- NaO3Cl (space group P213, No. 198), Mg dopant on a Na site, site fraction 1/8: r²SCAN total spin magnetic moment of the cell 1 μ_B, largest local spin magnetic moment μ_spin 0.082 μ_B
- NbOBr3 (space group P-421m), neutral Br vacancy (1-fold site), 40-atom cell: r2SCAN+D3(BJ) total spin magnetic moment of the cell 1 μ_B, largest local spin magnetic moment μ_spin 0.248 μ_B